First-principles data

niningerite (MgS), (001) surface, 5.2-Å-thick slab by PBE (remark: doubtful: it includes the strain energy of another functional's geometry) -> γ_surf 0.33 J m-2